one-shot HSE06 on r2SCAN+rVV10 orbitals and geometries predicts that a free-standing (111) slab of nonpolar orthorhombic (Pbcn) HfO2 with 2 cation layers (indices defined for lattice constants 4.9, 5.7, 5.2 Å, nothing adsorbed) (remark: not checked against measurements; the k-mesh can miss a band edge) has an electron affinity (from the bulk band edge, mean of both faces) of 1.61 eV.
HSE06 on r2SCAN+rVV10 geometries gives a freestanding (111)-oriented Hf0.5Zr0.5O2 thin film 3 cation layers thick, cut from the ferroelectric orthorhombic Pca2_1 phase (Ps along c, interleaved Hf and Zr atomic layers, H⁺(ads) on the negative surface and OH⁻(ads) on the positive, 1 each per 45 Å² cell) (remark: not checked against measurements; sensitive to the arrangement of H; the k-mesh can miss a band edge) an electron affinity (from the bulk band edge, polarization's positive face) of 2.01 eV and an electron affinity (from the bulk band edge, polarization's negative face) of 1.56 eV.
HSE06 on r2SCAN+rVV10 geometries predicts that a free-standing (001) film of 6 cation layers cut from polar orthorhombic (Pca21) ZrO2 (polar axis c, 1×2 cell, with 1 × (F⁻ added on the positive face and O replaced by F on the negative face) per 53 Å² cell) (remark: not checked against measurements; the k-mesh can miss a band edge) has an electron affinity (from the bulk band edge, polarization's positive face) of 3.54 eV and an electron affinity (from the bulk band edge, polarization's negative face) of 3.01 eV.